DFT results

| formula | case | functional | remark | result |
|---|---|---|---|---|
| amorphous In-Ga-Zn oxide (In:Ga:Zn = 2:1:1) | O atom (bonded to 2 In and 1 Ga; 3.77 Å from the defect) at interstitial H (charge -1; as a hydroxyl; nearest metals Ga at 2.4 Å, In at 2.5 Å, In at 2.6 Å, Zn at 2.7 Å and In at 3.0 Å) | LAK on r²SCAN geometries | such values missed their lab check; a learned potential made the glass; it may ionize in a larger cell; metals trap two of the electrons, and in HSE06 such forms are almost never as stable as charge +1 | ¹⁷O C_Q 3.69 MHz |
| amorphous In-Ga-Zn oxide (In:Ga:Zn = 3:1:1) | O atom (bonded to 1 In, 1 Ga and 1 Zn at 1.79 to 2.11 Å), defect-free, quenched sample 4 | r2SCAN meta-GGA | such values missed their lab check; a learned potential made the glass | ¹⁷O C_Q 5.62 MHz; η (EFG) 0.15 |
| InGaZnO₄ in the amorphous state | O atom (bonded to 2 In and 1 Ga; 2.98 Å from the defect) at an O vacancy holding one H (charge -1; as H on metal; the missing O was bonded to 2 In and 1 Ga; nearest metals Ga at 2.1 Å, Ga at 2.3 Å, In at 2.6 Å, In at 2.8 Å and In at 3.5 Å) | LAK on r²SCAN geometries | such values missed their lab check; a learned potential made the glass; it may ionize in a larger cell; metals trap two of the electrons, and in HSE06 such forms are almost never as stable as charge +1 | ¹⁷O C_Q 4.68 MHz |
| amorphous Ga2O3 | O atom (bonded to 3 Ga at 1.79 to 2.22 Å), defect-free, quenched sample 2 | r2SCAN meta-GGA | such values missed their lab check; a learned potential made the glass | ¹⁷O C_Q 5.74 MHz; η (EFG) 0.17 |
| amorphous oxide with a metal composition of In:Ga:Zn = 1:1:4 | O atom (bonded to 1 In and 3 Zn at 1.91 to 2.18 Å), quenched structure 3, no defects | LAK on r²SCAN geometries | such values missed their lab check; a learned potential made the glass | ¹⁷O C_Q 1.93 MHz |
| amorphous oxide with a metal composition of In:Ga:Zn = 1:2:1 | O atom (bonded to 2 In, 1 Ga and 1 Zn at 1.89 to 2.64 Å), quenched structure 4, no defects | LAK on r²SCAN geometries | such values missed their lab check; a learned potential made the glass | ¹⁷O C_Q 4.78 MHz |
| amorphous InZnO_x (In/Zn = 1/3) | O atom (bonded to 1 In and 3 Zn at 1.95 to 2.14 Å), quenched structure 2, no defects | r²SCAN with semicore states | such values missed their lab check; a learned potential made the glass; the sign means little, as η is near 1 | ¹⁷O C_Q -2.00 MHz |
| amorphous oxide with a metal composition of In:Ga:Zn = 2:1:2 | O atom (bonded to 2 Ga and 2 Zn; 2.83 Å from the defect) at an O vacancy holding two H (charge +2; as one H on metal and a hydroxyl; the missing O was bonded to 3 In and 1 Ga; nearest metals Ga at 1.8 Å, In at 2.3 Å, In at 2.5 Å, In at 2.5 Å and Ga at 3.6 Å) | LAK on r²SCAN geometries | such values missed their lab check; a learned potential made the glass; the sign means little, as η is near 1 | ¹⁷O C_Q 2.47 MHz |
| amorphous oxide with a metal composition of In:Ga:Zn = 4:2:3 | O atom (bonded to 2 In and 2 Zn at 1.89 to 2.16 Å), quenched structure 4, no defects | r2SCAN meta-GGA | such values missed their lab check; a learned potential made the glass | ¹⁷O C_Q -2.35 MHz; η (EFG) 0.40 |
| amorphous In-Ga oxide (In:Ga = 1:1) | O atom (bonded to 1 In and 2 Ga; 2.82 Å from the defect) at an O vacancy (charge +2; the missing O was bonded to 2 In and 1 Ga; nearest metals Ga at 2.5 Å, In at 2.5 Å, In at 2.6 Å, Ga at 2.7 Å and In at 3.4 Å) | r2SCAN meta-GGA | such values missed their lab check; a learned potential made the glass | ¹⁷O C_Q 5.91 MHz; η (EFG) 0.62 |
| amorphous oxide with a metal composition of In:Ga:Zn = 3:1:2 | O atom (bonded to 3 In and 1 Zn at 1.99 to 2.24 Å), quenched structure 4, no defects | LAK on r²SCAN geometries | such values missed their lab check; a learned potential made the glass | ¹⁷O C_Q 2.57 MHz |
| amorphous oxide with a metal composition of In:Ga:Zn = 1:3:6 | O atom (bonded to 1 In, 1 Ga and 1 Zn; 2.25 Å from the defect) at interstitial H (charge +1; as a hydroxyl; nearest metals Zn at 2.5 Å, Zn at 2.5 Å, In at 2.7 Å, Ga at 2.9 Å and Zn at 3.0 Å) | HSE06 on r²SCAN geometries | such values missed their lab check; a learned potential made the glass; the structure isn't a minimum in HSE06 | ¹⁷O C_Q 4.22 MHz |
| amorphous oxide with a metal composition of In:Ga:Zn = 10:1:1 | O atom (bonded to 3 In; 3.89 Å from the defect) at interstitial H (charge -1; as a hydroxyl; nearest metals Zn at 2.5 Å, In at 2.6 Å, In at 2.7 Å, In at 3.4 Å and In at 3.6 Å) | LAK on r²SCAN geometries | such values missed their lab check; a learned potential made the glass; it may ionize in a larger cell; metals trap two of the electrons, and in HSE06 such forms are almost never as stable as charge +1; includes a lasting rearrangement of the glass | ¹⁷O C_Q 5.06 MHz |
| amorphous GaZnO_x (Ga/Zn = 1/1) | O atom (bonded to 2 Ga and 1 Zn; 3.30 Å from the defect) at an O vacancy (charge +2; the missing O was bonded to 1 Ga and 3 Zn; nearest metals Ga at 2.5 Å, Zn at 2.6 Å, Zn at 2.7 Å, Zn at 2.8 Å and Ga at 3.6 Å) | LAK on r²SCAN geometries | such values missed their lab check; a learned potential made the glass; includes a lasting rearrangement of the glass; the sign means little, as η is near 1 | ¹⁷O C_Q -4.30 MHz |
| amorphous InGaO_x (In/Ga = 1/2) | O atom (bonded to 1 In and 2 Ga at 1.83 to 2.44 Å), quenched structure 2, no defects | HSE06 on r²SCAN geometries | such values missed their lab check; a learned potential made the glass | ¹⁷O C_Q 4.79 MHz |
| amorphous oxide with a metal composition of In:Ga:Zn = 3:2:1 | O atom (bonded to 3 In and 1 Zn; 3.70 Å from the defect) at interstitial H (charge -1; as H on metal; nearest metals Ga at 1.6 Å, In at 2.5 Å, In at 2.7 Å, Ga at 3.2 Å and Ga at 3.3 Å) | LAK on r²SCAN geometries | such values missed their lab check; a learned potential made the glass; usually not the lowest form at this charge; includes a lasting rearrangement of the glass | ¹⁷O C_Q 1.67 MHz |